Simulation summary

[a learned potential, on a structure that it relaxed and DFT didn't] Ta4CN (space group P-3m1), partner: sapphire(0001), face: (0 0 1): work of adhesion Wad with α-Al₂O₃(0001) from a machine-learning potential (structure relaxed with that potential, not DFT) = 1.14 J m⁻², ratio of work of adhesion on sapphire(0001) to work of cohesion (computed and relaxed with a machine-learning potential, not DFT) = 0.17